Calculated properties

When Sn substituting for C (next to 1 Si and 3 W) in WSi2C3 (space group P3m1) (16.7% Sn) is calculated with MS2, the DOS within ~0.4 eV of EF is 0.342 states/eV per atom.
We ran hybrid DFT (HSE06) on a platinum-for-copper substitution (site 1 of 3) in Sn₅Cu₆Au (space group P-6m2, No. 187) (on 1 of 18 sublattice sites) and found that its DOS within ~0.4 eV of EF is 0.287 states/eV per atom.
We ran DFT-LDA on a molybdenum-for-tantalum substitution in TaNb₂TiC₄ (space group P4/mmm, No. 123) (on 1 of 4 sublattice sites) and found that its DOS within ~0.4 eV of EF is 0.355 states/eV per atom.
When a cobalt-for-palladium substitution in AlNi₄PdP (space group P4/mmm, No. 123) (on 1 of 4 sublattice sites) is calculated with r²SCAN+SOC (remark: doubtful: the average over energy may be far from the value at the Fermi level itself, and can even change the other way), the DOS within ~0.4 eV of EF is 0.416 states/eV per atom.
We ran rVV10 on a vanadium-for-tantalum substitution in PdTa₂S₆ (space group C2/m, No. 12) (25% V-doped) and found that its DOS within ~0.4 eV of EF is 0.184 states/eV per atom.
When Sn₆GaInPt₄Sr₄ (space group P1, No. 1) is calculated with DFT (r2SCAN), the DOS within ~0.4 eV of EF is 0.336 states/eV per atom.
We ran DFT-LDA on Co₃FeSi₄ (space group R3, No. 146) and found that its DOS within ~0.4 eV of EF is 0.691 states/eV per atom, its largest on-site spin moment is 0.009 μ_B and its spin polarization ratio near the Fermi energy is -21.00 %.
When the neutral scandium vacancy (4-fold site) in Sc₄YMgSe₈ (space group R3m, No. 160) (supercell size: 28 atoms) is calculated with mBEEF, the DOS within ~0.4 eV of EF is 0.315 states/eV per atom.
We ran HISS on Sn₃In₂AlIr₄ (space group P2/m, No. 10) and found that its DOS within ~0.4 eV of EF is 0.240 states/eV per atom and its mixing enthalpy with respect to P2/m Ir₄In₃Sn₃ and P2/m Ir₄Al₃Sn₃ is -22.79 meV per atom.
We ran hybrid DFT (HSE06) on Co₅Fe₂Si (space group Pbam, No. 55) and found that its DOS within ~0.4 eV of EF is 0.304 states/eV per atom, its spin polarization ratio near the Fermi energy is -29.39 % and its largest on-site spin moment is 3.238 μ_B.
We ran rVV10 on neutral antisite selenium on the tellurium sublattice (site 4 of 4) in WTaSe₂Te₂ (space group P3m1, No. 156) (supercell size: 36 atoms) and found that its DOS within ~0.4 eV of EF is 0.447 states/eV per atom.
When Ga substituting for Si in CaLa2Si2 (space group P4/mbm) (1 in 12) is calculated with DFT (PBEsol), the DOS within ~0.4 eV of EF is 0.658 states/eV per atom.
We ran rev-vdW-DF2 on the neutral vanadium vacancy in ZnV₂N (space group P6₃/mmc, No. 194) (supercell size: 32 atoms) and found that its DOS within ~0.4 eV of EF is 0.673 states/eV per atom.
We ran DFT (r2SCAN) on a platinum-for-nickel substitution in NiCoIr₂ (space group I4/mmm, No. 139) (on 1 of 8 sublattice sites) and found that its DOS within ~0.4 eV of EF is 0.991 states/eV per atom, its spin polarization ratio near the Fermi energy is 8.08 %, its net μ_spin per cell is 32.38 μ_B and its largest on-site spin moment is 2.196 μ_B.
We ran r²SCAN+rVV10 on the neutral germanium vacancy (6-fold site) in NiPt₂Ge₄ (space group R-3m, No. 166) (supercell size: 28 atoms) and found that its DOS within ~0.4 eV of EF is 0.362 states/eV per atom.
We ran hybrid DFT (HSE06) on a zirconium-for-palladium substitution in 1T-PdTe₂ (on 1 of 9 sublattice sites) and found that its DOS within ~0.4 eV of EF is 0.370 states/eV per atom.
When a cadmium-for-gold substitution in Au₂Ca₂Ba (space group I4/mmm, No. 139) (on 1 of 10 sublattice sites) is calculated with vdW-DF2, the DOS within ~0.4 eV of EF is 0.843 states/eV per atom.
We ran r²SCAN+rVV10 on a lutetium-for-yttrium substitution in FeYC (space group P4₂/mmc, No. 131) (on 1 of 8 sublattice sites) and found that its DOS within ~0.4 eV of EF is 0.640 states/eV per atom, its spin polarization ratio near the Fermi energy is -44.47 %, its net μ_spin per cell is 12.71 μ_B and its largest on-site spin moment is 1.861 μ_B.
We ran mBEEF on a neutral copper interstitial in Cu₂Pt₂Y (space group I4/mmm, No. 139) (supercell size: 25 atoms) and found that its DOS within ~0.4 eV of EF is 0.364 states/eV per atom.
When TaRhCu4 (space group F-43m) is calculated with r²SCAN+rVV10, the DOS within ~0.4 eV of EF is 0.378 states/eV per atom.
When the neutral rhodium vacancy (site 1 of 3) in SnRh₅ (space group Cmmm, No. 65) (supercell size: 36 atoms) is calculated with hybrid DFT (HSE06), the DOS within ~0.4 eV of EF is 0.808 states/eV per atom.
When Co₂MgAs₂ (space group Fmmm, No. 69) is calculated with PBEsol+SOC, the DOS within ~0.4 eV of EF is 0.595 states/eV per atom, the largest on-site spin moment is 0.484 μ_B and the maximum magnitude of the site-projected orbital moment is 0.033 μ_B.
We ran DFT (r2SCAN) on a cadmium-for-aluminum substitution (14-fold site) in Al₃Ni₂Pt (space group P4/mmm, No. 123) (on 1 of 12 sublattice sites) and found that its DOS within ~0.4 eV of EF is 0.402 states/eV per atom.
We ran r²SCAN+D3(BJ)+SOC on BiPt₁₂Mg₃ (space group P4/mmm, No. 123) and found that its DOS within ~0.4 eV of EF is 0.647 states/eV per atom.